Calculated properties

compound & symmetry & case & theory & remark & result \\
\hline
gas-phase reaction Ru(dmpd)2 + H2 → Ru(dmpd)H + Hdmpd & - & dmpd: 2,4-dimethylpentadienyl & transition-state theory on PBE0-D3(BJ) & not checked against measurements; the saddle lies below the separated products; oxidative addition wasn't searched & log10 of the rate per molecule in s⁻¹ at a co-reactant partial pressure of 100 Pa and 200 °C -11.3; log10 of the rate per molecule in s⁻¹ at a co-reactant partial pressure of 100 Pa and 300 °C -7.2; log10 of the rate per molecule in s⁻¹ at a co-reactant partial pressure of 100 Pa and 400 °C -4.4 \\
amorphous multicomponent oxide with In, Ga and Zn cations in a mole ratio of 1:3:6 & - & O atom (of those within 4 Å) whose 1s level changes most at an O vacancy (charge 0) & LAK with a full core hole on r²SCAN geometries & such values missed their lab check; a learned potential made the glass; some sites may ionize in a larger cell; some sites include a lasting rearrangement of the glass & shift in the centre of gravity of the O K-edge absorption with respect to the same atom in the absence of the defect, mean across 17 sites -0.03 eV; O K-edge absorption centroid shift relative to the same atom without the defect, minimum over 17 sites -0.24 eV; change in centroid energy of an atom's O K-edge absorption on introducing the defect, highest of 17 sites 0.26 eV; O K-edge XAS centroid shift std. dev. (1σ, 17 sites) 0.14 eV; shift in the centre of gravity of the O K-edge absorption with respect to the same atom in the absence of the defect, mean across the 3 sites with 2 Ga and 1 Zn bonded neighbours -0.01 eV; shift in the centre of gravity of the O K-edge absorption with respect to the same atom in the absence of the defect, mean across the 6 sites with 1 Ga and 3 Zn bonded neighbours -0.05 eV \\
the gas-phase dissociation AlMe(hfac)⁺ → Al(hfac) + CH3⁺ & - & hfac: hexafluoroacetylacetonato & ωB97M-V//ωB97X-D3(BJ) & not checked against measurements & ΔE$_{diss}$(0 K) 5.80 eV \\
dissociative electron capture by gaseous TeO$_{2}$Cl to give TeO$_{2}$⁻ and atomic chlorine & - & - & PBE0-D3(BJ)//ωB97X-D3(BJ) & not checked against measurements & E$_{th}$ (thermochemical, 0 K) -0.91 eV \\
Cl-atom loss on electron ionization of gaseous RhCl(CO)$_{2}$ (products: Rh(CO)$_{2}$⁺ + Cl + 2 e⁻) & - & - & PBE0-D3(BJ)//ωB97X-D3(BJ) & not checked against measurements; a ground state's spin is unsure & E$_{th}$ (thermochemical, 0 K) 11.53 eV \\
clean In$_{0.5}$Ga$_{0.5}$As(110) with adsorbed HfCl$_{4}$ & - & non-dissociative adsorption, θ = 0.69 nm⁻² & RPBE-D3//r²SCAN+rVV10 & the same calculation in r2SCAN+rVV10 missed its lab check; the alloy is an ordered stand-in & adsorption energy, defined as E(adsorbate/surface) − E(surface) − E(free adsorbate) -0.94 eV \\
stack of amorphous HfO2 and amorphous SiO2 between TiN(001) electrodes with 1.7 more O per nm² & - & interface 2 (with the amorphous SiO2) & GGA-PBEsol & one small model of the interface; the same calculation in HSE06 failed its lab check & E$_{CBM}$(oxide) − E$_{F}$ 2.53 eV \\
amorphous multicomponent oxide with In, Ga and Zn cations in a mole ratio of 3:1:2 & - & O atom (bonded to 3 In and 1 Zn; 3.42 Å from the defect) at an O vacancy (charge 0; the missing O was bonded to 2 In, 1 Ga and 1 Zn; nearest metals In at 1.5 Å, In at 1.7 Å, Ga at 2.3 Å, Zn at 2.9 Å and Ga at 3.4 Å) & r²SCAN & such values missed their lab check; a learned potential made the glass; includes a lasting rearrangement of the glass; the sign means little, as η is near 1 & nuclear quadrupole coupling constant C_Q of ¹⁷O -1.94 MHz; EFG asymmetry parameter η 0.97 \\
Ta$_{2}$AlC & P6$_{3}$/mmc & hydrogen interstitial migration, quantum tunneling not included, direction of highest diffusivity, lying in the (001) plane, H$_{2}$ pressure of 1 bar, extrapolated from the dilute limit neglecting compound formation & PBEsol + harmonic transition-state theory on rescaled r²SCAN geometries and vibrations & not checked against measurements & log₁₀[Φ/(atoms m⁻¹ s⁻¹)] at 100 °C 9.5; log₁₀[Φ/(atoms m⁻¹ s⁻¹)] at 400 °C 13.8; log₁₀[Φ/(atoms m⁻¹ s⁻¹)] at 800 °C 15.7 \\
the aqueous cleavage of the Si-O bond of SiF3-OGe(OH)3 (a cluster model of SiGe's oxide) by H3PO4 & - & 3 further explicit waters, etchant at 1 mol/L, associative path & LC-ωPBE-D3(BJ)/SMD//B3LYP-D4 & this method missed its lab check & Gibbs free energy change from the separated reactants to the fourth intermediate (an adduct) at 25 °C 24.3 kJ/mol; Gibbs energy change from the separated reactants to the fifth transition state (Si–O bond rupture) at 25 °C 34.0 kJ/mol; free energy of the product complex with respect to the isolated reactants at 25 °C 22.4 kJ/mol \\
gas-phase reaction Zr(OMe)3(OiPr) → Zr(OH)(OMe)3 + propene & - & - & r²SCAN-D4//PBE0-D3(BJ) & not checked against measurements & reaction enthalpy change, ΔH$_{rxn}$ (298 K) 73.2 kJ/mol \\
zinc-blende cadmium monosulfide & - & fluorine at an interstitial site, under the most favourable growth conditions for the dopant, Δμ_F = -2.94 eV relative to the elemental phase & r²SCAN with HSE06 band edges & a lower state may be missing; not checked against measurements & E$_{f}$(q = +1, E$_{F}$ = E$_{VBM}$) 1.28 eV; E$_{f}$(q = -1, E$_{F}$ = E$_{VBM}$) 1.97 eV; midgap formation energy 0.91 eV \\
the fcc Ir(111) / 2 atomic planes of bcc Ta(110) / fcc Ir(111) junction & - & listed from the bottom up, matched at 6:5:6 surface cells, strained by up to 0.9%, each crystal's close-packed rows turned from the last one's by 19° then 19°, the two leads twinned & PBEsol+SOC + Landauer transport & the same calculation in r2SCAN missed its lab check on sharp joins of pure metals; an idealized interface & area-normalized resistance 1.41 fΩ m²; mean reflection coefficient for electrons 71.8 %; area-normalized Landauer conductance 0.5091 ×10¹⁵ S/m² \\
Mg$_{3}$Ni$_{2}$Ga & Fd-3m & after r2SCAN structural relaxation & r²SCAN + Boltzmann transport with a constant mean free path & this method missed its lab check; the bands' parts of the mean Hall coefficient nearly cancel, so unequal scattering could change even its sign & normal Hall coefficient at 295 K (low field, negative for n-type conduction) -0.859 ×10⁻¹⁰ m³/C \\
2H-WSe2 & P63/mmc & Re on W's site & r²SCAN+rVV10 with HSE06 band edges & - & highest thermodynamically stable charge state 1 e \\
the gas-phase reaction Si(CH2tBu)(NMe2)3 → Si(NMe2)3 + CH2tBu & - & - & r²SCAN-D4//PBE0-D3(BJ) & - & bond dissociation enthalpy at 298 K 329.8 kJ/mol \\